Calculated properties

Within DFT-r2SCAN, the (112) kesterite Cu2ZnGeS4 surface (terminated by 3 S (out of 4 S), with Cu2ZnGe beneath, from the bulk band edges) is found to have a valence band maximum below the vacuum level of 5.7 eV.
The (110) facet of orthorhombic MnFeO(BO3) [Pnma, No. 62] (terminated by a half-occupied layer of O, with B beneath, from the bulk band edges) was studied in DFT-HSE06, where its valence band maximum below the vacuum level equals 5.2 eV.
Within r2SCAN+rVV10, the (100) cotunnite-type PbBr2 surface (Br-terminated, with Pb and Br beneath, from the bulk band edges) is found to have a valence band maximum below the vacuum level of 7.2 eV.
Within r2SCAN+rVV10, the (001) surface of YScTe3 [P21/m] (ending in Te over Y, from the bulk band edges) is found to have a valence band maximum below the vacuum level of 6.5 eV.